Simulation summary

The reaction O-SiH2(NEt2)* + N2O → O-SiH(NEt2)(OH)* + N2 (oxidant's insertion; following O-H* + SiH2(NEt2)2 → O-SiH2(NEt2)* + HNEt2; the grafted Si is bonded to one O of the surface) on α-cristobalite SiO$_2$(101) with 4.9 single Si-OH groups per nm² (1.63 nm² surface cell) was studied in HSE06-D3(BJ)//r2SCAN+rVV10 (remark: not checked against measurements), where its activation barrier from the adsorbed state equals 2.24 eV, its E$_{TS}$ − E(separated reactants) equals 2.01 eV, its energy barrier of the reverse surface reaction, from adsorbed products equals 6.31 eV and its overall activation energy, largest rise from any state to a later one, with desorption included equals 2.24 eV.
Within r2SCAN on r2SCAN+rVV10 geometries, reacted SiH(NMe2)3 (split into C6H18N3Si (on O) and H (on Ga)) on amorphous InGaZnO$_4$ surface with OH at an areal density of 6.9 nm⁻² (0.86 nm⁻² coverage) (remark: one small patch, and a learned potential made the glass; the surface is metastable, as it has a lower form; other products may be lower) is found to have an adsorbate-induced VL shift vs. the surface before adsorption of -0.52 eV.
Tungsten replacing magnesium (W$_{Mg}$) in rutile MgF$_2$ in P4$_2$/mnm, No. 136 was studied in HSE06 hybrid DFT (remark: spin-orbit coupling matters here, and is left out; less sure for a partly filled d or f shell; a charge may not be stable; the host's gap may be too narrow), where its (0/2-) thermodynamic transition level above the valence band edge equals 9.20 eV and its (0/2-) thermodynamic transition level below the conduction band edge equals 0.27 eV.
Within RPBE//rev-vdW-DF2, the reaction NBN* → BN* + N* on Rh(211) (remark: not checked against measurements) is found to have a surface reaction energy ΔE, each adsorbate in its own cell of -0.61 eV.
Within r2SCAN+rVV10, a free-standing (100) slab of polar orthorhombic (Pca21) Hf$_{0.5}$Zr$_{0.5}$O$_2$ with 4 cation layers (P ∥ c, alt. Hf/Zr planes, O swapped for 2 F on both sides, 2× per side per 26 Å²) (remark: not checked against measurements) is found to have a surface energy γ (mean of both faces, relative to the crystal and free HF and H2O at 0 K) of -1.09 J/m^2, an E − E$_{ref}$ (ref.: bulk monoclinic P21/c with isolated HF and H$_2$O at 0 K) of -395.5 meV per cation, an E(parent bulk) − E(monoclinic P21/c bulk) of 38.7 meV per cation, a reaction energy relative to the bare film per O replaced by 2 F, consuming HF and releasing H$_2$O (negative if favorable) of -2.323 eV, an E$_{vac}$(P+ face) − E$_{vac}$(P− face) of -0.03 eV and an ionization energy shift with respect to the bare film (referenced to the bulk band edge, average of both faces) of 1.62 eV.
the aqueous conversion of [Zn(C5H5N)(H2O)5]²⁺ (octahedral, singlet, ligand bound by 1 ring N) to [Zn(C5H5N)(H2O)4]²⁺ (trigonal bipyramidal, singlet, ligand bound by 1 ring N) (balanced by liquid water; ligand, in any protonation state: pyridine) was studied in LC-ωPBE-D3(BJ)/SMD//B3LYP-D4 with no outer waters (remark: not checked against measurements), where its standard Gibbs energy change (ΔG°, 25 °C) equals -0.1 kJ mol⁻¹.
Within r2SCAN+rVV10, the etch step (*Si)(*SiH)2SiH + HF(g) + H2O(g) → (*Si)(*SiH)SiHF + *SiH2 + H2O(g) (HF breaking the Si-Si chain bond, with H2O as the proton's relay) on H-terminated Si(110) (one H per surface Si atom) (1.25 nm² surface cell) is found to have a new Si-F bond length in the product of 1.62 angstrom and a new Si-H bond length in the product of 1.48 angstrom.
Within r2SCAN+rVV10, one ruthenium adatom on a 1×1 commensurate copper overlayer two atomic layers thick on Co(0001) (remark: not checked against measurements; the added element's arrangement is assumed) is found to have a hopping barrier along the easiest diffusion direction of 0.030 eV.
An interstitial hydrogen atom (H$_{i}$) in beta-Si$_3$N$_4$ (net charge -1 e) was studied in r2SCAN meta-GGA (remark: such values missed their lab check), where its initial-state N 1s core-level binding energy shift relative to pristine bulk for an atom 2.1 Å from the defect center (3rd highest value among 3 inequivalent site types at that distance) equals -1.17 eV, its ΔE$_B$(N 1s) relative to the perfect crystal (initial state, mean of 2 atoms 2.1 Å from the defect centre, 2nd highest value among 3 kinds of site there) equals -0.89 eV, its N 1s E$_B$(defective) − E$_B$(pristine), initial state only, 2-atom average for the highest-valued of 3 kinds of site at 2.1 Å from the defect centre equals -0.72 eV, its initial-state N 1s core-level shift ΔE$_B$ with respect to the perfect crystal for the atom at 2.3 Å from the defect centre equals -0.38 eV, its initial-state N 1s core-level shift ΔE$_B$ with respect to the perfect crystal for the atom at 3.3 Å from the defect centre equals -0.42 eV and its N 1s core-electron binding energy shift ΔCEBE referenced to defect-free bulk (initial-state model, mean of 2 atoms at a distance of 3.4 Å from the defect centre) equals -0.77 eV.
Within HSE06-D3(BJ) on r2SCAN+rVV10 geometries, a bilayer of α-In2Se3 (fourfold side down) on α-In2Se3 (fourfold side up) in AcBbA AbBcA stacking (at +4% biaxial strain, sites lettered from the bottom, anions in capitals) (remark: not checked against measurements; sensitive to the layer spacing, which this method didn't relax) is found to have a ΔE$_{stack}$ vs. AcBbA BcCaB of 175.47 meV per unit cell.
Within optB88-vdW//rev-vdW-DF2, MoOCl$_4$* on C$_2$H$_5$-precovered Mo(110), 3.6 C$_2$H$_5$ nm⁻² (surface cell area 1.12 nm²) (remark: the same calculation in rev-vdW-DF2 missed its lab check on clean surfaces; the layer rearranges into a higher form than its reference, and a lower one may exist; an adsorbed state may be short-lived; it may split as it lands) is found to have an E$_{ads}$ (negative if bound) of -5.72 eV and an adsorption energy relative to that on the clean surface (positive = destabilized) of 0.27 eV.
Within ωB97X-D3(BJ), gaseous HfCpBr3 (name: tribromo(cyclopentadienyl)hafnium) is found to have a vibrational zero-point energy of 2.399 eV.
an isolated Cr atom on unsupported graphene with a tetravacancy centred on one C site, its three neighbours also missing (at the site where it adsorbs) was studied in r2SCAN+rVV10 (remark: this method missed its lab check), where its perpendicular distance from the mid-plane of the sheet equals 0.00 angstrom.
An O atom (bonded to 4 In; 3.83 Å from the defect) at interstitial H (charge -1; as a hydroxyl; nearest metals In at 2.2 Å, In at 2.4 Å, In at 2.5 Å, In at 3.0 Å and In at 3.4 Å) in amorphous In2O3 was studied in r2SCAN meta-GGA (remark: not checked against measurements; a learned potential made the glass; it may ionize in a larger cell; metals trap two of the electrons, and in HSE06 such forms are almost never as stable as charge +1; without the cell's charged background, about 0.2 eV higher per unit of positive charge; with the core hole its sign may differ), where its initial-state O 1s core-level shift (CLS) from the mean O binding energy in the defect-free film equals -0.05 eV and its initial-state O 1s core-level binding energy shift relative to the same atom in the defect-free structure equals -0.12 eV.
Within optB88-vdW//r2SCAN+rVV10, the reaction AlH3(NMe3) → AlH2(NMe3)* + H* (AlH3(NMe3) = trihydrido(trimethylamine)aluminium) at a full inhibitor layer of aniline (bound by aniline → C6H6N* + ½ H2; 1.9 per nm²) on bare ruthenium(0001) (1.57 nm² supercell) (remark: not checked against measurements) is found to have an energy of the transition state with respect to the separated reactants of -2.90 eV, an E$_a$ from the adsorbed state of 0.20 eV and an inhibitor-induced shift in transition-state energy (inhibited minus uninhibited surface, each at its best site) of 0.87 eV.
Within HSE06 hybrid DFT, a copper substitutional (Cu$_{C}$) in cubic diamond (C) (charge -1, spin 1, about C2v symmetry, nucleus: C with 4 C at 1.54 to 1.56 Å, 2.86 Å from the atom with the most spin, mean of 2 alike) is found to have an A$_{iso}$(¹³C) of 5.20 MHz, a ¹³C anisotropic hyperfine parameter b (A∥ = a + 2b) of 0.63 MHz, a spin-up minus spin-down electron count in the atom's Voronoi cell of 0.008 electrons, a spin-up minus spin-down s occupation in the atom's PAW sphere of 0.001 electrons and a net p-electron spin within the atom's projector augmented-wave sphere of 0.004 electrons.
the reaction AlH2(CH3)* → AlH(CH3)* + H* on Al-terminated RuAl(100) was studied in harmonic transition-state theory on rev-vdW-DF2 (remark: this method missed its lab check on barriers; the saddle has no imaginary mode on a rigid slab), where its decadic logarithm of the forward rate coefficient in s⁻¹ at 200 °C equals 1.4, its decadic logarithm of the forward rate coefficient in s⁻¹ at 300 °C equals 3.4, its decadic logarithm of the forward rate coefficient in s⁻¹ at 400 °C equals 4.9, its log10 of the reverse reaction rate per site in s⁻¹ at unit coverages and 300 °C equals 10.0 and its common logarithm of the reaction probability per molecule striking the surface from the gas at 300 °C equals 0.0.
Within PBEsol on rescaled r2SCAN geometries (VASP), aluminum at a substitutional germanium site at the extrinsic stacking fault on the (111) plane in Ge in Fd$\bar{3}$m, No. 227 (charge state -1, relative to its bulk site) (remark: not checked against measurements) is found to have a site energy ΔE in a cubic (ABC) stacking environment, 1.2 Å from the central plane of the planar defect of 0.004 eV, an E$_{site}$ at d = 2.0 Å from the fault center (hexagonal layer) of 0.011 eV and an E$_{site}$ at d = 4.5 Å from the fault center (hexagonal layer) of 0.006 eV.
Within r2SCAN meta-GGA, an H atom (neighbours Zn at 1.67 Å (which has 4 O), In at 1.82 Å (5 O); nearest O at 2.52 and 2.52 Å) at an O vacancy holding one H (charge -1; as H on metal; the missing O was bonded to 1 In and 2 Ga; nearest metals Ga at 1.5 Å, Ga at 1.7 Å, In at 2.7 Å, Zn at 3.1 Å and In at 3.5 Å) in non-crystalline In–Ga–Zn oxide with [In]:[Ga]:[Zn] = 1:3:2 (remark: such values missed their lab check, which had only other elements; a learned potential made the glass; metals trap two of the electrons, and in HSE06 such forms are almost never as stable as charge +1) is found to have a ²H QCC (C_Q) of 0.056 MHz and an electric-field-gradient (EFG) asymmetry η of 0.64.
V$_3$GeN in Cmcm, No. 63 (relaxed using the r2SCAN functional, a the shortest axis and b the longest) was studied in r2SCAN meta-GGA (remark: a lower, magnetic state may exist), where its ρ₀λ product along a (constant mean free path approximation) equals 11.9 ×10⁻¹⁶ Ω m², its ρ₀λ product along b (constant mean free path approximation) equals 13.3 ×10⁻¹⁶ Ω m², its c-axis ρ₀λ figure of merit in the constant-mean-free-path approximation equals 10.4 ×10⁻¹⁶ Ω m² and its ρλ (constant λ, from direction-averaged σ) equals 11.8 ×10⁻¹⁶ Ω m².
Within harmonic transition-state theory on r2SCAN+rVV10//rev-vdW-DF2, CH$_3$C(CH)O(ads) → CH$_3$CCH(ads) + O(ads) on Si-terminated CoSi$_2$(111) (remark: the same calculation in rev-vdW-DF2 missed its lab check on barriers) is found to have a decadic logarithm of the forward rate coefficient in s⁻¹ at 200 °C of -0.1, a decadic logarithm of the forward rate coefficient in s⁻¹ at 300 °C of 2.1, a decadic logarithm of the forward rate coefficient in s⁻¹ at 400 °C of 3.6 and a log10 of the reverse reaction rate per site in s⁻¹ at unit coverages and 300 °C of 2.9.
reconstructed hydroxylated hexagonal La$_2$O$_3$(0001) with OH groups after adsorption of 5.0 HF/nm² (1.20 nm² surface cell) was studied in rev-vdW-DF2//r2SCAN+rVV10 (remark: a rebuilt layer, which a real surface needn't reach), where its vacuum level offset between the modified and unmodified surfaces (modified minus unmodified), referenced to the bulk-like region of the slab equals 0.70 eV.
the gas-phase dissociative ionization e⁻ + Nb(NtBu)Cl2 → NbCl2⁺ + NtBu + 2 e⁻ was studied in B2GP-PLYP-D3(BJ)//ωB97X-D3(BJ) (remark: not checked against measurements), where its thermodynamic threshold (T = 0 K) equals 13.77 eV.
Within RPBE//rev-vdW-DF2, the decomposition of chemisorbed or physisorbed CH$_2$NH to surface-bound CHNH and H on Hf/N-terminated HfN(100) (remark: the program warned about an electronic state) is found to have an activation barrier relative to the adsorbed reactant of 0.79 eV and an apparent activation energy relative to the gas-phase reactant of -0.66 eV.